First-principles data

crystal	symmetry	system	functional	remark	bond length F-Ge (the shortest at the defect, 64-site cell, one k-point) [Å]
diamond-cubic Ge	No. 227	As–F complex (As_Ge–F_i), exp. lattice, q = 0, C3v	DFT (PBEsol)	the cell may be too small	2.034